Simulation summary

1. rhombohedral ordered CoGe0.5Si0.5 in R3, neutral missing Co atom (v_Co) (site 3 of 4), cell size N_atoms = 32: r2SCAN average outward breathing displacement of the defect's nearest neighbours -0.039 angstrom, max. displacement of host atoms 0.101 angstrom
2. cubic V6RhCu in Pm-3, neutral O at an interstitial site (O_i), supercell size: 32 atoms, reference: pure elements: HSE06 (remark: doubtful: it includes the strain energy of another functional's geometry) defect formation energy -1.6 eV
3. trigonal Si3CGe2 in P3m1, Sb incorporated on the Ge sublattice (Sb_Ge) (site 1 of 2), 1 out of 8: r2SCAN unit-cell edge length a 3.698 angstrom, lattice constant c 9.085 angstrom, average bond length at the dopant site (4 nearest neighbors) 2.507 angstrom, per-atom volume change ΔV/V_0 2.689 %
4. Co3Ni in Pm-3m, (111) surface, 10.0 Å film: r2SCAN electronic DOS in a window of about ±0.2 eV centered on the Fermi energy 0.836 states/eV per atom, largest atomic spin magnetic moment 1.985 μB
5. monoclinic In2HfCl2Br4 in C2/m, (0 0 1) surface, d_slab = 11.9 Å: LDA IP 6.7 eV
6. La2Sc2BiSb in I4mm: vdW-DF3-opt2 (remark: doubtful: it includes the strain energy of another functional's geometry) formation energy -0.8 eV atom⁻¹
7. orthorhombic In3Al3As4Sb2 in C222, neutral missing In atom (v_In) (next to 2 As and 2 Sb), cell size N_atoms = 24: PBEsol calculated max. energy gap near E_F 0.285 eV, calculated occupied-unoccupied gap 0.000 eV
8. tetragonal Mn3N2 in I4/mmm, Se incorporated on the N sublattice (Se_N), 1 out of 16: HSE06 net spin magnetization integrated over the cell 2.326 μB
9. Cs2Ga2As2O, (110) film, about 8 Å thick (on the ordered crystal's own axes), with Tl for the outermost Cs: LDA electron affinity (EA) 3.6 eV
10. orthorhombic Nb3As2P in Imm2, neutral missing Nb atom (v_Nb) (site 2 of 4), supercell size: 36 atoms, reference: pure elements: BEEF-vdW (remark: doubtful: it includes the strain energy of another functional's geometry) defect formation energy 4.1 eV
11. arsenopyrite-type RhP2, (1 0 0) surface, d_slab = 5.3 Å: r2SCAN electron work function 5.1 eV
12. hexagonal La6Pt4CuAuIn6 in P-62m: PBEsol formation energy -0.9 eV atom⁻¹
13. rhombohedral BaGdO3 in R-3c, (10-10) surface, d_slab = 3.6 Å: PBEsol electronic DOS in a window of about ±0.2 eV centered on the Fermi energy 0.618 states/eV per atom, spin polarisation in the vicinity of the Fermi level 99.48 %, largest atomic spin magnetic moment 6.661 μB
14. rhombohedral Sc4Pt2PdAg in R-3m, neutral missing Sc atom (v_Sc) (8-fold site), supercell size: 32 atoms, reference: pure elements: PET-MAD-S 1.6 (machine-learned potential) defect formation energy 1.4 eV
15. LaAg4Al2, (100) film, ~10 Å thick, indexed on the ordered crystal's axes: PBEsol (remark: doubtful) electronic DOS in a window of about ±0.2 eV centered on the Fermi energy 0.526 states/eV per atom
16. monoclinic In3Al2NP4 in Cm: PBEsol (remark: without LO-TO splitting) highest Γ-point phonon frequency 657 cm⁻¹
17. Ag2HgSiOTe2Se in Cm: SevenNet-0 (machine-learned potential) G_H 7.28 GPa, E_Hill 20.00 GPa, maximum phonon frequency at Γ (simulation cell) 842.8 cm⁻¹, alloy formation enthalpy from the Cm parent compounds Ag2HgSiOTe3 and Ag2HgSiOSe3 -7.176 meV per atom, polycrystalline Poisson's ratio ν (Hill average) 0.373, polycrystalline longitudinal elastic wave velocity v_l 2.418 km/s
18. tetragonal TiVW in P4/nmm, (1 0 0) surface, d_slab = 10.8 Å: PET-OMAD-S (machine-learned potential) surface formation energy 2.6 J/m^2
19. BaCu4P2 in C2/m, As substituting for P, 1 in 10: PBEsol electronic DOS in a window of about ±0.4 eV centered on the Fermi energy 0.362 states/eV per atom
20. monoclinic ordered Ga0.4Al0.6N in C2/m, (1 0 0) surface, d_slab = 9.8 Å: HSEsol IP 5.3 eV
21. orthorhombic Cr3Co in Cmcm, (0 0 1) surface, d_slab = 8.0 Å: optB88-vdW (remark: doubtful) electron work function 4.8 eV
22. tetragonal In4PAs2Sb in I-4, neutral As interstitial (As_i), cell size N_atoms = 32: PBEsol (remark: doubtful) net spin magnetization integrated over the cell 0.184 μB, largest atomic spin magnetic moment 0.041 μB
23. Sc4PtCu2Ga in R-3m, (10-10) surface, 5.3 Å film: r2SCAN electronic DOS in a window of about ±0.2 eV centered on the Fermi energy 0.802 states/eV per atom
24. HfMo11Ge4 in Immm, close pair: r2SCAN electronic DOS in a window of about ±0.4 eV centered on the Fermi energy 0.466 states/eV per atom